HSE06 gives Br on Te's site in free-standing monolayer GaTe (remark: a lower bound, as the guest's own compounds aren't counted; not checked against measurements) an E_f(q = 0), Ga-rich, μ_Br = μ(solid Br) of -0.11 eV and an E_f(q = 0), Te-rich, μ_Br = μ(solid Br) of 0.83 eV. ωB97M-V without VV10//ωB97X-D3(BJ) predicts that gaseous Nb(NMe2) (name: (dimethylamido)niobium) (remark: not checked against measurements) has an orientationally averaged static electronic polarizability of 19.4 Å³. PW6B95-D3(BJ)//ωB97X-D3(BJ) gives the pre-reaction complex of the gas-phase oxidative addition Ru(CO)4 + NH3 → RuH(NH2)(CO)4 (singlet) (remark: not checked against measurements) a relative enthalpy ΔH at 298 K (isolated reactants taken as zero) of -79.5 kJ mol⁻¹. r2SCAN on r2SCAN+rVV10 geometries gives 180° domain wall on (100) in ferroelectric orthorhombic Pca2_1 ZrO2 with Hf substituted for Zr at the wall (with the tetragonal pattern kept and the polar layers in register, charge 0, defect at (0, 0, 0) of the non-polar parent's cell, one defect per 51 Å² of wall) (remark: not checked against measurements; the fixed cell favours places midway through a step) a defect–domain-wall binding energy (positive = attractive) of -0.003 eV. harmonic transition-state theory on r2SCAN+rVV10//rev-vdW-DF2 predicts that SiHN(C(CH3)(NCH3))(CH3)* + H* formation from SiH2N(C(CH3)(NCH3))(CH3)* on (110)-oriented, Ru/Si-terminated RuSi in its CsCl-type phase (remark: the same calculation in rev-vdW-DF2 missed its lab check on barriers) has a log10(kf/s⁻¹) at 200 °C of 8.4, a log10(kf/s⁻¹) at 300 °C of 9.3, a log10(kf/s⁻¹) at 400 °C of 9.9 and a log10(k_rev/s⁻¹) at 300 °C, per site at unit coverages of 10.5. rev-vdW-DF2 predicts that As substituting for one W atom at a depth of 4.4 Å in W(110) (remark: this method missed its lab check on pure metals) has an As-on-W defect formation energy E_f (chemical potentials: gas-phase AsH3 − 3/2 H2 for As, elemental solid for W) of 0.79 eV. a collision-limit estimate on PBE0-D3(BJ) gives the gas-phase reaction Co(iPr-amd)2 → Co(iPr-amd) + iPr-amd (iPr-amd: N,N'-diisopropylacetamidinato) (remark: not checked against measurements) a log10 of the upper limit to the high-pressure-limit rate constant (s⁻¹) at 200 °C of -24.5, a log10 of the upper limit to the high-pressure-limit rate constant (s⁻¹) at 300 °C of -16.6 and a log10 of the upper limit to the high-pressure-limit rate constant (s⁻¹) at 400 °C of -11.0. r2SCAN on r2SCAN+rVV10 geometries gives the reaction Si-C + NH3 → Si-NH2 + H-C of one molecule with one Si-C bond in hydrogenated amorphous silicon carbonitride (SiCN:H) with 21% H (modelled as Si46N32C26H28) (lowest found in a search over such bonds) (remark: the same calculation in r2SCAN+rVV10 missed its lab check on reaction energies; the glass is a bond-switching model; this glass's gap and easiest reactions may be those of defects) an overall reaction energy from the free gas molecule and guest-free glass to the product (negative if downhill) of -0.80 eV.